We ran GGA-PBEsol on the (100) surface of orthorhombic ordered Hf₀.₅Zr₀.₅Zn₂ (Immm) (t_film = 8.5 Å) and found that its WF is 4.48 eV.
When the (110) surface of cubic MgYNiCu (F-43m) (t_film = 11.4 Å) is calculated with LDA, the WF is 2.93 eV.
When a (111) thin film of TiAl₃ (around 9 Å in thickness) is calculated with r2SCAN-L, the WF is 4.34 eV.
When the (100) surface of tetragonal TaCo₂Al₅ (I4/mmm) (t_film = 9.7 Å) is calculated with r²SCAN, the WF is 4.67 eV.
We ran LDA on the (010) surface of CoPS (Pmn21) (17.5 Å film) and found that its WF is 5.36 eV.
We ran HSE on the (11-20) surface of hexagonal PdSn (P6₃/mmc) (t_film = 8.1 Å) and found that its WF is 4.38 eV.
When the (101) surface of tetragonal TaMoN (P4/nmm) (t_film = 11.4 Å) is calculated with r²SCAN, the WF is 4.65 eV.
When the (10-11) surface of Ta7Cr6 (R-3m) (12.6 Å film) is calculated with GGA-PBEsol, the WF is 4.21 eV.